* Ba₃Lu₂O₆(101) slab (space group I4/mmm, No. 139), film 12.6 angstroms in thickness: r2SCAN+rVV10 electron affinity 1.20 eV
* Sc3InGaN5 (space group Imm2), (010) surface, 9.0 Å film: r²SCAN electron affinity 2.81 eV
* W2SeTe3 (space group Cm), sheet, 1 layer: r2SCAN+rVV10 (remark: doubtful) electron affinity 3.53 eV
* ThZrTiO₆(010) slab (space group Cm, No. 8), film 3.9 angstroms in thickness: r2SCAN+rVV10 electron affinity 2.74 eV
* MgMoF₆ (space group C2/m, No. 12), 2D sheet, 2-layer stack: rVV10 electron affinity 6.28 eV
* NaLiZnO₂(100) slab (space group C2/m, No. 12), film 5.3 angstroms in thickness: r2SCAN+D3(BJ) electron affinity 1.56 eV
* CsPO₂H₂(100) slab (space group Pnma, No. 62), film 12.7 angstroms in thickness: v2-sregTM electron affinity 0.66 eV
* BaIn4Ge2 (space group P42/mnm), (001) surface, 4.5 Å film: HSE06 (remark: doubtful) electron affinity 3.52 eV